Calculated properties

Calculations on FeNi4Al3 (Cmmm) with GGA-PBEsol (remark: not the ground state) yield an electronic density of states near the Fermi level (within about 0.4 eV) of 0.746 states/eV per atom, a spin polarisation in the vicinity of the Fermi level of -36.55 %, a maximum site-projected spin moment of 2.561 μ_B, a magneto-crystalline anisotropy energy per atom (positive values indicate an easy axis) of -0.042 meV atom⁻¹, a magnetocrystalline anisotropy constant K (K > 0 for an easy axis) of -0.578 MJ/m³ and an orbital magnetic moment μ_L of the most magnetic species of 0.058 μ_B. With BEEF-vdW, we obtain for vanadium on the Si site (site 5 of 5) in 15R-SiC (1 in every 35 substituted) a total spin moment m_s of the cell of 1.001 μ_B and a maximum site-projected spin moment of 0.924 μ_B. With r²SCAN, we obtain for the neutral point defect H_i in Zr5Ge3 (Fmmm, No. 69) (32-site supercell) a maximum change in position of a host atom of 0.037 Å. Calculations on MoW5Si2 (P-4m2) with MS2 yield a formation energy per atom of -0.07 eV atom⁻¹.